First-principles data

Formula & Symmetry & Case & Functional & Remark & Result \\
\hline
Ge & Fd-3m & interstitial Ge at the 30° Shockley partial, Burgers vector 1/6⟨112⟩, line along ⟨110⟩, glide plane (111), core structure: glide set, with its core atoms paired along the line, one defect per 16.1 Å of line & r2SCAN & - & distance of its best site from the core's centre (charge 0) 0.6 Å; excess Voronoi volume of its best site in the clean core (charge 0) 2.2 % \\
the first transition state in the aqueous cleavage of the Si-O bond of SiF3-OSi(CH3)3 (a cluster model of a silylated oxide or low-k film) by water & - & 3 further explicit waters, in pure water, associative path; at this point: 2 Si-O bonds form & ωB97M-V/SMD//B3LYP-D4 & - & Si-O Wiberg bond order (bond to the leaving group) 0.69; intrinsic atomic orbital charge on the central Si 2.03 e; intrinsic atomic orbital charge on the leaving O -0.99 e \\
the gas-phase reaction Zr(OiPr)4 → Zr(OiPr)3 + OiPr & - & - & ωB97M(2)//PBE0-D3(BJ) & not checked against measurements & bond dissociation enthalpy at 298 K 481.0 kJ/mol \\
the reaction NH3* + F* → NH2* + HF* on W(110) & - & - & RPBE//rev-vdW-DF2 & not checked against measurements & reaction energy (each species adsorbed separately) 0.73 eV \\
Ne + Pt system (two neutral atoms in free space) & - & lowest electronic state found, relative to the separate atoms & scalar-relativistic Hartree-Fock & not checked against measurements; lacks spin-orbit coupling, which matters here & interaction energy (1.5 Å apart) 9.022 eV; interaction energy (1.6 Å apart) 6.095 eV; interaction energy (1.8 Å apart) 2.962 eV; interaction energy (2 Å apart) 1.419 eV; interaction energy (2.2 Å apart) 0.738 eV; interaction energy (2.4 Å apart) 0.411 eV \\
amorphous Ga2O3 & - & O atom (bonded to 3 Ga; 2.80 Å from the defect) at an O vacancy holding one H (charge +1; as H on metal; the missing O was bonded to 3 Ga; nearest metals Ga at 1.9 Å, Ga at 2.2 Å, Ga at 2.3 Å, Ga at 3.3 Å and Ga at 3.7 Å) & HSE06 on r2SCAN geometries & such values missed their lab check; a learned potential made the glass & quadrupole coupling C_Q of ¹⁷O 7.14 MHz \\
amorphous In-Ga-Zn oxide (In:Ga:Zn = 5:1:6) & - & Zn atom (bonded to 4 O; 3.81 Å from the defect) at an O vacancy holding one H (charge -1; as H on metal; the missing O was bonded to 2 In and 2 Zn; nearest metals Zn at 1.9 Å, In at 2.1 Å, In at 2.1 Å, Zn at 2.5 Å and In at 3.2 Å) & r2SCAN & not checked against measurements; a learned potential made the glass; it may ionize in a larger cell; metals trap two of the electrons, and in HSE06 such forms are almost never as stable as charge +1; without the cell's charged background, about 0.2 eV higher per unit of positive charge; with the core hole its sign may differ & initial-state Zn 1s binding-energy shift (relative to its element's mean in the defect-free film) 0.38 eV; initial-state Zn 1s binding-energy shift (relative to the same atom without the defect) 0.08 eV \\
AbBcA BaCcB-stacked α-In2Se3 bilayer with the fourfold-coordinated sides facing outward & - & under a vertical pressure of 2 GPa, sites lettered from the bottom, anions in capitals & HSE06 on r2SCAN+rVV10 geometries & not checked against measurements; a layer's own planes slip at some shifts, so it may keep its form only by symmetry & mean electrostatic potential at the upper layer's atoms minus the lower's 26.3 mV \\
unsupported c-ZrO2(111) film (P-43m, 4 cation layers) & - & bare, held to its symmetry & r2SCAN+rVV10 & not checked against measurements & energy of the crystal that it was cut from relative to the bulk monoclinic (P21/c) phase 88.4 meV per cation \\
bare α-quartz SiO2(0001), closed by siloxane bridges & - & band of the rock of CH3 bonded to C (mixed with the rock of CH2 bonded to C and N; the 4th highest in wavenumber of 4 such; 2 modes per cell) at the reacting site after the step Hf(NEtMe)4 → Hf(NEtMe)3* + NEtMe*, 1.4 nm² cell & r2SCAN+rVV10 & the product may have lower forms & share of the named motion in the band 46 % \\
clean GaN(10-10), strained by +3.0% in its plane & - & reaction NH3(g) → NH2* + H* (dissociative adsorption; NH2 goes to the Ga atom and H to the N atom) at two bonded surface atoms (bare Ga and bare N), 1.40 nm² cell & HSE06-D3(BJ)//r2SCAN+rVV10 & r2SCAN+rVV10 missed its lab check on barriers & activation barrier (from the adsorbed state) 0.75 eV; transition-state energy (relative to the separated reactants) -0.79 eV; reverse barrier 1.18 eV \\
TaHF4* + H* → TaF4* + H2* on Al-terminated Al3Ta(110) & - & - & r2SCAN+rVV10//rev-vdW-DF2 & this method puts whole depositions too far uphill & reaction energy (each species adsorbed separately) 0.22 eV \\